First-principles data

We ran HSE06 on r²SCAN geometries on an O atom (bonded to 1 Ga and 2 Zn at 1.85 to 1.92 Å) (the higher in coupling of 2 such) in amorphous multicomponent oxide with In, Ga and Zn cations in a mole ratio of 1:3:6 (defect-free, quenched sample 6) (remark: such values missed their lab check; a learned potential made the glass) and found that its ¹⁷O quadrupolar coupling constant C_Q is 5.68 MHz.
When MoH(O)<sub>2</sub>I + SiH<sub>4</sub> → MoH<sub>2</sub>(O)<sub>2</sub> + SiH<sub>3</sub>I (gas-phase ligand exchange) is calculated with transition-state theory with Eckart tunneling on ωB97M-V//ωB97X-D3(BJ) (remark: not checked against measurements), the log10(k<sub>∞</sub>/k<sub>coll</sub>) at 100 °C is -16.0, the log10(k<sub>∞</sub>/k<sub>coll</sub>) at 200 °C is -13.5, the log10(k<sub>∞</sub>/k<sub>coll</sub>) at 300 °C is -11.9 and the log10(k<sub>∞</sub>/k<sub>coll</sub>) at 400 °C is -10.7.
We ran HSE06 on r²SCAN geometries on an O atom (bonded to 2 Ga and 1 Zn; 2.73 Å from the defect) at an O vacancy holding two H (charge 0; as two H on metals; the missing O was bonded to 2 Ga and 2 Zn; nearest metals Zn at 1.7 Å, Ga at 2.0 Å, Ga at 2.2 Å, Zn at 2.4 Å and Zn at 3.5 Å) in amorphous Ga-Zn-O with Ga:Zn = 2:1 (remark: such values missed their lab check; a learned potential made the glass) and found that its ¹⁷O quadrupolar coupling constant C_Q is 5.08 MHz.
We ran PBEsol on the point defect Ti<sub>C</sub> in 3C-SiC (space group F-43m, cubic) (charge +1, 1 unpaired electron, Ti relaxed off the site, like an interstitial beside a vacancy) (remark: from a small supercell, whose images affect the defect strongly; sensitive to a small gap between the defect's levels) and found that its Ti–C stretching force constant for the 3 nearest C atoms among the neighbors of Ti and of its initial site is 7.4 eV/Å², its Ti–Si stretching force constant for the 3 nearest Si atoms among the neighbors of Ti and of its initial site is 13.8 eV/Å² and its Ti–Si stretching force constant for the 4th nearest Si among the neighbors of Ti and of its initial site is -0.7 eV/Å².
When the reaction O-H* + InMe3 → O-InMe2* + CH4 (first ligand exchange) on low-cristobalite SiO<sub>2</sub>(101) carrying 2.4 TMS-capped sites (OSiMe3) and 2.4 OH per nm² (1.63 nm² cell) is calculated with transition-state theory on HSE06-D3(BJ)//r²SCAN+rVV10 with a ωB97M-V cluster correction (remark: r2SCAN+rVV10 missed its lab check on barriers), the log10(k/s⁻¹) from the adsorbed state at 300 °C is 5.5 and the log10(k/s⁻¹) from the adsorbed state at 400 °C is 6.5.
We ran PBEsol ΔSCF on r²SCAN+rVV10 geometries on a surface As atom (bonded to 3 Ga, and to C of the adsorbate; 0.5 Å below the adsorbate-free surface's top heavy atom) beside intact adsorbed hexafluorobutadiene on clean GaAs(110) (coverage 0.74 per nm²) (remark: its lab check passed, but had no case like this) and found that its As 3d5/2 BE shift from the substrate signal is 0.67 eV.
When a single Co adatom on one pseudomorphic layer of Cu grown on Ir(111) is calculated with transition-state theory on RPBE with r²SCAN+rVV10's prefactor (remark: not checked against measurements; the search for paths was incomplete; the added element's arrangement is assumed; the prefactor is assumed, and may be tenfold off), the rate per path of the adatom exchange mechanism with a surface-layer atom at 25 °C is 820 s⁻¹, the rate per path of the adatom exchange mechanism with a surface-layer atom at 100 °C is 66000 s⁻¹, the rate per path of the adatom exchange mechanism with a surface-layer atom at 250 °C is 1e+07 s⁻¹ and the rate per path of the adatom exchange mechanism with a surface-layer atom at 400 °C is 1.6e+08 s⁻¹.
We ran PW6B95-D3(BJ)//ωB97X-D3(BJ) on gaseous Ni(CH3N(CH3)NH)(tmeda)Cl (tmeda: tetramethylethylenediamine) (remark: a ground state's spin is unsure) and found that its ΔE<sub>ST</sub> (singlet minus triplet) is -1.8 kJ/mol.